First-principles data

H4 In1 Li1 (I-4)
functional: hybrid DFT (HSE06)
computed VBM–CBM gap: 5.74 eV

Li7CuFe2O10 (P-1)
functional: r2SCAN+U
mean atomic volume: 8.3 A^3/atom

H1 Nd1 O1 (P21/m)
functional: DFT (r2SCAN)
remark: 4f levels left out
computed VBM–CBM gap: 2.75 eV

TbB3O6 (P21)
functional: DFT (PBE)
G: 83.9 GPa
elastic modulus (E): 209 GPa

B4 C1 Hf1 Ta4 (Immm)
functional: DFT (PBE)
ΔH_f: -0.80 eV/atom

3R-Ta2CS2 (R-3m)
functional: r2SCAN+rVV10
ΔH_f: -1.04 eV/atom

Eu1 F6 Sn1 (Fm-3m)
functional: DFT (r2SCAN)
mean atomic volume: 21.0 A^3/atom

rock salt InAs
functional: DFT (PBE)
net magnetic moment μ: 0.00 μB/atom